compound; space group; case; theory; remark; result
C15 ScAl2; Fd-3m; Hf dopant on a Sc site, 25% Hf substitution; r²SCAN; -; density of states N(E) averaged over approximately E_F ± 0.4 eV 0.427 states/eV per atom
Lu4S5O; C2; -; PET-MAD-S 1.6 (machine-learned potential); -; average volume per atom 21.6 Å^3/atom
HfZrSiGeO8; I-4m2; -; GGA-PBEsol; -; m_e* 0.70 m_e
TiNbSi2; Immm; (010)-oriented surface, t_film = 8.9 Å; GGA-PBEsol; -; work function Φ 3.88 eV
FeB-type TiSi; Pnma; (001) surface, 9.9 Å film; GGA-PBE; doubtful: it includes the strain energy of another functional's geometry; surface energy per unit area 2.40 J/m^2
CdHgTe2; R3m; (11-20)-oriented surface, t_film = 4.6 Å; HSE; -; calculated band gap E_g 2.31 eV
CdTeMoO6; P-42_1m; nanosheet, 2 layers thick; rev-vdW-DF2; -; ionization potential 8.21 eV
HfPt2SeTe5; P3m1; Bi substituting for Te (site 4 of 5), 1 in 20; optB88-vdW; -; density of states N(E) averaged over approximately E_F ± 0.4 eV 0.316 states/eV per atom
RuNiGe2; Pmc2_1; (010)-oriented surface, t_film = 12.3 Å; r²SCAN; doubtful: it includes the strain energy of another functional's geometry; surface energy per unit area 2.61 J/m^2
InGaSeTe; P3m1; sheet, 3 layers; PBE+D3(BJ); doubtful; electron affinity (EA) 4.65 eV
ZrTiSnSe6; Cm; nanosheet, number of layers: 1; PBE+D3(BJ); -; electron affinity (EA) 5.36 eV
MgC2 (magnesium dicarbide); I4/mmm; (001)-oriented surface, t_film = 11.3 Å; GGA-PBEsol; -; electron affinity (EA) 4.33 eV
Mo3GeSi5; Fmm2; Al dopant on a Si site (next to 3 Ge, 5 Mo and 2 Si), sublattice concentration 1/15; GGA-PBEsol; -; ΔE_sub 0.29 eV
W3MoS4Se4; P-6m2; -; optB86b-vdW; -; "calculated largest energy gap near the Fermi level 0.836 eV; calculated energy separation between the highest filled and lowest empty states 0.836 eV"
W2S3Se; Cm; nanosheet, number of layers: 1; r2SCAN+rVV10; doubtful: it includes the strain energy of another functional's geometry; cleavage energy 0.33 J/m^2
ZrSnSe4; P2/m; nanosheet, number of layers: 1; PBE+D3(BJ); -; E_form -0.69 eV atom⁻¹
L12 PtAu3; -; neutral Au antisite on the Pt site, supercell of 32 atoms; GGA-PBE; doubtful; density of states N(E) averaged over approximately E_F ± 0.4 eV 0.373 states/eV per atom
WRuO4; -; (100)-cut slab, approximately 10 Å in thickness, {110}-oriented with respect to the parent tetragonal axes; r2SCAN+rVV10; -; work function Φ 5.69 eV
InAl2P2As; P3m1; neutral P monovacancy (next to 3 Al and 1 In), 24-atom supercell, referenced to the pure elements; SevenNet-0+D3(BJ) (machine-learned potential); -; defect formation energy 2.96 eV
BiSbSeTe2; P2_1/m; nanosheet, 2 layers thick; PBE+D3(BJ); -; cleavage energy 0.42 J/m^2
CdCl2-type cadmium dibromide; -; nanosheet, 3 layers thick; PBE+D3; -; ionization potential 7.22 eV
Ta5NbSb2; P-4m2; -; MACE-MPA-0 (machine-learned potential); -; E_form -0.13 eV atom⁻¹
LiFeAs; P4/nmm; In substituting for Li, 1 in 8; GGA-PBEsol; -; "density of states N(E) averaged over approximately E_F ± 0.4 eV 0.613 states/eV per atom; total magnetization of the cell 0.020 μ_B; largest local spin magnetic moment μ_spin 0.003 μ_B"
4H-stannic sulfide; -; -; PBEsol+D3; -; m_e* 0.34 m_e
GaAlNAs; P3m1; -; GGA-PBE; -; "lattice parameter along the a axis 3.619 Å; length of lattice vector c 6.035 Å; theoretical density 4.503 g/cm3; ⟨d_NN⟩ 2.077 Å; minimum nearest-neighbour distance 1.888 Å"
MnP-type PdSi; Pnma; (001) surface, 9.3 Å film; GGA-PBE; -; "⟨d_NN⟩ 2.440 Å; height difference between the highest and lowest nuclei in the film 8.160 Å; minimum nearest-neighbour distance 2.415 Å"
Pt2CdZn; P4/mmm; -; LDA; -; "density of states N(E) averaged over approximately E_F ± 0.2 eV 0.218 states/eV per atom; average Fermi velocity 10.97 10⁵ m/s"
KInS2; R-3m; (11-20)-oriented surface, t_film = 7.8 Å; r²SCAN; -; surface energy per unit area 0.26 J/m^2
PtInAl; I-4m2; at a (001) biaxial strain of +3.6%; GGA-PBEsol; -; "lattice parameter along the a axis 4.510 Å; length of lattice vector c 5.909 Å"
TiMo; Cmmm; -; SevenNet-0 (machine-learned potential); -; E_form -0.27 eV atom⁻¹
Pt4Ni4Ge3Si5; Pm; -; r²SCAN; -; density of states N(E) averaged over approximately E_F ± 0.4 eV 0.277 states/eV per atom
D019 yttrium trialuminide; P6_3/mmc; -; GGA-PBEsol; -; density of states N(E) averaged over approximately E_F ± 0.4 eV 0.337 states/eV per atom